DFT results

* product complex of the gas-phase reaction Hf(CH3O)(MeCp)2(CH3) + HOSiH2OSiH2OH → Hf(OSiH2OSiH2OH)(CH3O)(MeCp)(CH3) + MeCpH, singlet; path: direct proton transfer from the second OH; second reactant: a molecular model of a pair of neighbouring silanols; surface modeled: silica; MeCpH: 1-methylcyclopentadiene: ωB97X-D3(BJ) hafnium–carbon distance for the bond that the reaction cleaves 4.12 Å, Mayer bond order for the hafnium–carbon bond that undergoes cleavage in the reaction 0.00, H-O distance (shorter bond that the reaction breaks) 3.20 Å, H-O Mayer bond order (shorter bond that the reaction breaks) 0.00, H-O distance (longer bond that the reaction breaks) 3.56 Å, H-O Mayer bond order (longer bond that the reaction breaks) 0.00